First-principles data

formula & system & theory & remark & harmonic normal-mode frequency [1/cm] \\
\hline
H-terminated Si(001)-(2×1) & band of the rock of BH2 bonded to two Ge (one mode per cell) at the reacting site after the step BH3(g) + H* → BH2* + H2(g) (at a surface Ge atom next to Ge), 2.4 nm² cell & rev-vdW-DF2 & the product may have lower forms & 583 \\